{"compound": "SrCa3SiGeO8", "space_group": "C2", "method": "HISS", "polycrystalline shear wave velocity [km/s]": 3.482, "elastic-constant Debye temperature T_D [K]": 481.9}
{"compound": "TiNbCuAl5", "space_group": "P4/mmm, no. 123", "method": "LDA", "calculated band gap E_g [eV]": 0.0}
{"compound": "CaSnS2", "space_group": "P4/mmm", "system": "+3% biaxial strain in the (001) plane, other dimensions held", "method": "PBEsol", "E(ε) − E(0) [meV per atom]": 18.62, "⟨σ_∥⟩ (tension positive) [GPa]": 4.053}
{"compound": "BeScAlSe4", "space_group": "I-4, no. 82", "method": "mBJ", "conduction-band effective mass [mₑ]": 1.06}
{"compound": "PdSe2", "space_group": "Pa-3, no. 205", "system": "under 4 GPa pressure", "method": "PBEsol", "wavenumber of the lowest-lying optical phonon at the Brillouin zone centre (negative if imaginary) [cm-1]": 56.20}
{"compound": "SnHg3S4", "space_group": "P-43m, no. 215", "method": "r2SCAN", "harmonic mean of the directional hole effective masses [mₑ]": 0.917}
{"compound": "Sc2TeSe3", "space_group": "P-4m2", "method": "LDA", "wavenumber of the lowest-lying optical phonon at the Brillouin zone centre (negative if imaginary) [cm-1]": 71.64}
{"compound": "MnFeTe2", "space_group": "P-4m2, no. 115", "method": "rVV10", "remark": "doubtful: the cells may be in different spin or electronic states, so their differences needn't come from the stated change", "density ρ [g/cm3]": 6.734, "mean nearest-neighbor separation [Å]": 2.601, "unit-cell parameter a [Å]": 3.705, "cell length c [Å]": 6.575, "average nearest-neighbor distance at the 4-coordinate Te site [Å]": 2.601}